## PbSiC2 [P3m1]
PBEsol results
lattice constant a: 3.375 Å
lattice constant c: 5.655 Å
density: 7.718 g/cm³
mean distance to the nearest neighbour: 1.973 Å
mean distance from Pb to its 4 nearest neighbours: 2.205 Å